When C-site O complexed with H in the vicinity of the interface between SiO2 and basal-plane 4H-SiC (d = 4.2 Å into 4H-SiC, interface 1: SiO2/Si-face 4H-SiC(0001)) is calculated with r2SCAN meta-GGA (remark: one site in one model; the same calculation in HSE06 missed its lab check), the ε(+1/0) − E_VBM, 4H-SiC is 2.33 eV and the ε(0/-1) − E_VBM, 4H-SiC is 2.51 eV.